Calculated properties

r2SCAN meta-GGA predicts that the H_i–In_Ga complex in monoclinic Ga2O3 (+1 charge state, on the gallium site with 6 oxygen neighbors between 1.94 and 2.07 Å) (remark: such values missed their lab check, which had only other elements) has a Ga 2p XPS binding energy shift from the pristine host (initial-state approximation, one atom 2.4 Å away from the defect center) of 0.63 eV, a Ga 2p XPS binding energy shift from the pristine host (initial-state approximation, one atom 2.6 Å away from the defect center) of 0.80 eV, a Ga 2p XPS binding energy shift from the pristine host (initial-state approximation, one atom 3.3 Å away from the defect center) of 0.42 eV and a Ga 2p XPS binding energy shift from the pristine host (initial-state approximation, one atom 3.7 Å away from the defect center) of 0.40 eV.

HSE06 hybrid DFT predicts that the Sc_Si–Mg_Si complex in 4H-SiC (space group #186) (lowest-energy configuration for each charge state) (remark: the spin is unsure; its two charges lie on unlike sites or axes; not checked against measurements) has a CTL (+1/0) referenced to the valence band edge, cell volume changed hydrostatically by -1.5% of 0.162 eV, a CTL (+1/0) referenced to the valence band edge, cell volume changed hydrostatically by +1.5% of 0.157 eV, a Fermi level above E_V at which the stable charge state changes between +1 and 0, with -2% biaxial strain in the (001) plane of 0.002 eV, a Fermi level above E_V at which the stable charge state changes between +1 and 0, with +2% biaxial strain in the (001) plane of 0.110 eV, an ε(+1/0) − E_VBM for the lowest-energy orientation under [100] uniaxial stress at -1% strain of 0.084 eV and an ε(+1/0) − E_VBM for the lowest-energy orientation under [100] uniaxial stress at +1% strain of 0.133 eV.